DFT results

| Formula | Space group | Case | Method | Remark | Result | measured |
|---|---|---|---|---|---|---|
| CaCoFeGe2 | No. 119 | - | PBEsol+DMFT | - | largest lasting magnetic moment of any d shell in the paramagnetic regime 0.528 Bohr magnetons; max. d-shell μ_inst 1.806 Bohr magnetons; quasi-particle mass in units of the bare band mass 1.511 | - |
| SrZn2O3 | No. 71 | - | HSE06+BSE | - | index of refraction at 589 nm (excitons included) 2.112 | - |
| Tl6AlGaPtO8 | No. 216 | - | DFT-LDA | - | calculated VBM–CBM gap 0.6 eV | - |
| Mg4Hg3Se3Te4 | No. 160 | keeping the Cd4Hg3Se3Te4 lattice | DFT (PBEsol) | doubtful: the gap is so narrow that the bands may be crossed or inverted | calculated direct gap Eg,dir 0.126 eV | - |
| ZrTiO4 | No. 109 | at p = 3 GPa | DFT (PBEsol) | - | atomic volume 11 Å³/atom | - |
| NbRu3 | No. 139 | keeping the NbAl3 lattice | DFT (PBEsol) | - | mean density of states in a window of roughly ±0.2 eV centred on EF 1.267 states/eV per atom; mean carrier speed at the Fermi energy 3.755 10⁵ m/s | - |
| W2Mo3N5 | No. 187 | - | r2SCAN meta-GGA | - | mean density of states in a window of roughly ±0.2 eV centred on EF 0.581 states/eV per atom | - |
| HfZrO2Se2 | No. 25 | at p = 6 GPa | DFT (PBEsol) | doubtful | average high-frequency dielectric constant 10.97; long-wavelength refractive index n∞ averaged over polarisation directions 3.313 | - |
| Cd4Sb2Te | No. 139 | - | r2SCAN meta-GGA | - | formation energy per atom 0.2 eV atom⁻¹ | - |
| SnSi7C2 | Imm2 | - | rMS-RPBEl | - | mean density of states in a window of roughly ±0.2 eV centred on EF 0.210 states/eV per atom | - |
| Ti2Ag5 | No. 166 | - | MACE-MPA-0 (machine-learned potential) | - | atomic volume 18 Å³/atom | - |
| Li2MnSiSe4 | No. 121 | - | PBEsol+SOC | - | effective mass of electrons 1.66 m₀ | - |
| PdNi2 | No. 164 | under biaxial strain of +1.5% in the (0001) plane, other dimensions fixed | DFT (PBEsol) | - | mean biaxial stress (tension positive) 6.802 GPa | - |
| ZrIrSi | No. 11 | - | HSE06 hybrid DFT | - | mean density of states in a window of roughly ±0.4 eV centred on EF 0.429 states/eV per atom | - |
| CuHSe | Ama2 | - | DFT (PBEsol) | - | G_Hill 10.71 GPa; VRH Young's modulus 29.80 GPa; median ħω of optical transitions 3.550 eV; Hill-averaged Poisson ratio 0.392; longitudinal sound velocity vl (polycrystalline) 3.323 km/s | - |
| Zr4ZnC2Bi | No. 187 | (10-10)-plane biaxial strain: -1% | MACE-MPA-0 (machine-learned potential) | - | strain energy per atom 2.079 meV per atom; mean biaxial stress (tension positive) -1.877 GPa | - |
| VNO2F6 | No. 65 | at p = 1 GPa | rev-vdW-DF2 | - | atomic volume 12 Å³/atom | - |
| Bi2InGaC2O2 | No. 156 | - | DFT (PBEsol) | - | bulk modulus K 127 GPa | - |
| padmaite (PdBiSe) | - | - | MACE-MPA-0 (machine-learned potential) | - | atomic volume 23 Å³/atom | - |
| Hf3Co2Ru2Si5 | No. 25 | - | BEEF-vdW | - | mean density of states in a window of roughly ±0.4 eV centred on EF 0.499 states/eV per atom | - |
| AsS | No. 216 | - | rev-vdW-DF2 | - | formation energy per atom 0.4 eV atom⁻¹ | AsS (realgar, P21/c): formation enthalpy -30.9 kJ/mol (298.15 K) |
| Ag2CoNiAl4 | No. 99 | - | PBEsol+DMFT | - | largest lasting magnetic moment of any d shell in the paramagnetic regime 0.321 Bohr magnetons; max. d-shell μ_inst 1.339 Bohr magnetons; quasi-particle mass in units of the bare band mass 1.435 | - |
| K2CaH4 | No. 139 | - | DFT-LDA | - | atomic volume 18 Å³/atom | - |
| C4Br4S3 | P-1 | - | rVV10 | doubtful | effective mass of electrons 1.45 m₀ | - |